DFT results

## face-centered cubic Au(111) slab, film thickness 14.2 Å
DFT-PBEsol results
mean NN distance: 2.899 angstrom
film thickness (nucleus to nucleus): 11.89 angstrom
shortest nearest-neighbor distance: 2.898 angstrom

## CoNi<sub>2</sub>Al<sub>3</sub>(010) slab (P2<sub>1</sub>/m), film thickness 4.0 Å
DFT-PBEsol results
mean NN distance: 2.450 angstrom
film thickness (nucleus to nucleus): 2.265 angstrom
shortest nearest-neighbor distance: 2.433 angstrom

## ferroelectric LiNbO<sub>3</sub>(11-20) slab (R3c), film thickness 10.3 Å
DFT-PBEsol results
mean NN distance: 1.877 angstrom
film thickness (nucleus to nucleus): 9.617 angstrom
shortest nearest-neighbor distance: 1.767 angstrom

## NbW<sub>2</sub>(010) slab (Cmmm), film thickness 9.1 Å
DFT-PBE results
mean NN distance: 2.724 angstrom
film thickness (nucleus to nucleus): 6.871 angstrom
shortest nearest-neighbor distance: 2.674 angstrom

## MnP-type NiSi (Pnma), (001) surface, 5.6 Å film
DFT-PBE results
mean NN distance: 2.257 angstrom
film thickness (nucleus to nucleus): 4.212 angstrom
shortest nearest-neighbor distance: 2.242 angstrom

## TlAlPAs(11-20) slab (P3m1), film thickness 10.3 Å
DFT-r2SCAN results
mean NN distance: 2.450 angstrom
film thickness (nucleus to nucleus): 9.163 angstrom
shortest nearest-neighbor distance: 2.323 angstrom

## PtCdAl4 (R-3m), (11-20) surface, 6.4 Å film
DFT-PBEsol results
mean NN distance: 2.558 angstrom
film thickness (nucleus to nucleus): 4.822 angstrom
shortest nearest-neighbor distance: 2.488 angstrom

## HfSnSe2Te2 (P2/m), sheet, 1 layer
rVV10 results
mean NN distance: 2.823 angstrom
geometric thickness (center to center of the outermost atoms): 3.767 angstrom
cell length a: 3.837 angstrom
b-axis length: 7.168 angstrom

## CuPt-type In<sub>0.5</sub>Al<sub>0.5</sub>P(11-20) slab, film thickness 6.0 Å
DFT-PBEsol results
mean NN distance: 2.388 angstrom
film thickness (nucleus to nucleus): 4.611 angstrom
shortest nearest-neighbor distance: 2.329 angstrom

## α-SnS (Pnma), (010) surface, 6.0 Å film
DFT-PBE results
mean NN distance: 2.508 angstrom
film thickness (nucleus to nucleus): 3.795 angstrom
shortest nearest-neighbor distance: 2.422 angstrom

## NbS<sub>2</sub>(001) slab (P4<sub>2</sub>/mnm), film thickness 6.6 Å
DFT-PBEsol results
mean NN distance: 2.337 angstrom
film thickness (nucleus to nucleus): 5.242 angstrom
shortest nearest-neighbor distance: 2.256 angstrom

## B1 AlN(110) slab, film thickness 11.5 Å
DFT-PBEsol results
mean NN distance: 1.963 angstrom
film thickness (nucleus to nucleus): 9.938 angstrom
shortest nearest-neighbor distance: 1.927 angstrom

## AlBNP(11-20) slab (P3m1), film thickness 7.9 Å
DFT-PBE results
mean NN distance: 1.714 angstrom
film thickness (nucleus to nucleus): 6.846 angstrom
shortest nearest-neighbor distance: 1.414 angstrom

## CdHgSSe(11-20) slab (R3m), film thickness 8.6 Å
DFT-PBE results
mean NN distance: 2.559 angstrom
film thickness (nucleus to nucleus): 7.184 angstrom
shortest nearest-neighbor distance: 2.510 angstrom

## Ru<sub>2</sub>CoNi(110) slab (Pmmm), film thickness 6.3 Å
DFT-PBEsol results
mean NN distance: 2.501 angstrom
film thickness (nucleus to nucleus): 4.104 angstrom
shortest nearest-neighbor distance: 2.464 angstrom

## Pb<sub>3</sub>Se<sub>2</sub>Te(001) slab (Immm), film thickness 19.8 Å
DFT-r2SCAN results
mean NN distance: 3.007 angstrom
film thickness (nucleus to nucleus): 17.73 angstrom
shortest nearest-neighbor distance: 2.916 angstrom

## KHg2 (Imma), (110) surface, 4.3 Å film
DFT-r2SCAN results
mean NN distance: 3.238 angstrom
film thickness (nucleus to nucleus): 3.394 angstrom
shortest nearest-neighbor distance: 3.090 angstrom

## 2H-CuScO<sub>2</sub>(11-20) slab (P6<sub>3</sub>/mmc), film thickness 4.8 Å
DFT-PBEsol results
mean NN distance: 1.871 angstrom
film thickness (nucleus to nucleus): 3.072 angstrom
shortest nearest-neighbor distance: 1.814 angstrom

## CoCu<sub>4</sub>(100) slab (C2/m), film thickness 3.7 Å
DFT-PBEsol results
mean NN distance: 2.445 angstrom
film thickness (nucleus to nucleus): 2.612 angstrom
shortest nearest-neighbor distance: 2.439 angstrom

## norsethite BaMgC<sub>2</sub>O<sub>6</sub>(11-20) slab (R-3m), film thickness 10.1 Å
DFT-r2SCAN results
mean NN distance: 1.499 angstrom
film thickness (nucleus to nucleus): 9.520 angstrom
shortest nearest-neighbor distance: 1.257 angstrom

## SrPtSi (P213), (001) surface, 13.1 Å film
DFT-PBE results
mean NN distance: 2.601 angstrom
film thickness (nucleus to nucleus): 11.67 angstrom
shortest nearest-neighbor distance: 2.299 angstrom

## PbBi<sub>2</sub>Se<sub>4</sub> (R-3m), freestanding sheet, number of layers: 1
rev-vdW-DF2 results
mean NN distance: 2.952 angstrom
geometric thickness (center to center of the outermost atoms): 10.67 angstrom
cell length a: 4.199 angstrom

## Zr<sub>3</sub>C<sub>2</sub>(0001) slab (R-3c), film thickness 5.4 Å
DFT-PBEsol results
mean NN distance: 2.018 angstrom
film thickness (nucleus to nucleus): 2.596 angstrom
shortest nearest-neighbor distance: 1.481 angstrom

## VSn2S3Se3 (Cm), sheet, 2 layers
PBE+D3(BJ) results
mean NN distance: 2.513 angstrom
geometric thickness (center to center of the outermost atoms): 9.133 angstrom
average layer spacing d<sub>avg</sub>: 5.746 angstrom

## TiVSi<sub>4</sub>(010) slab (Amm2), film thickness 6.9 Å
DFT (LDA) results
mean NN distance: 2.419 angstrom
film thickness (nucleus to nucleus): 5.514 angstrom
shortest nearest-neighbor distance: 2.357 angstrom

## PtPdSi<sub>2</sub>(100) slab (Pmn2<sub>1</sub>), film thickness 3.6 Å
DFT-PBE results
mean NN distance: 2.436 angstrom
film thickness (nucleus to nucleus): 2.560 angstrom
shortest nearest-neighbor distance: 2.436 angstrom

## WGeSi(010) slab (Cmcm), film thickness 4.0 Å
DFT-PBE results
mean NN distance: 2.519 angstrom
film thickness (nucleus to nucleus): 3.405 angstrom
shortest nearest-neighbor distance: 2.444 angstrom

## Al<sub>4</sub>PAsSb<sub>2</sub>(010) slab (Cm), film thickness 4.1 Å
DFT-r2SCAN results
mean NN distance: 2.407 angstrom
film thickness (nucleus to nucleus): 2.932 angstrom
shortest nearest-neighbor distance: 2.286 angstrom

## HfTiGe2Si2 (F222), (110) surface, 6.4 Å film
DFT-r2SCAN results
mean NN distance: 2.505 angstrom
film thickness (nucleus to nucleus): 6.125 angstrom
shortest nearest-neighbor distance: 2.422 angstrom

## Mg<sub>3</sub>Au(0001) slab (P-3c1), film thickness 4.3 Å
DFT-PBE results
mean NN distance: 2.749 angstrom
film thickness (nucleus to nucleus): 2.747 angstrom
shortest nearest-neighbor distance: 2.722 angstrom

## InAl<sub>2</sub>P<sub>2</sub>As(11-20) slab (P3m1), film thickness 4.0 Å
DFT-PBEsol results
mean NN distance: 2.354 angstrom
film thickness (nucleus to nucleus): 2.631 angstrom
shortest nearest-neighbor distance: 2.295 angstrom

## Nb<sub>5</sub>Sb<sub>4</sub>(001) slab (I4/m), film thickness 7.1 Å
DFT-PBE results
mean NN distance: 2.772 angstrom
film thickness (nucleus to nucleus): 5.887 angstrom
shortest nearest-neighbor distance: 2.750 angstrom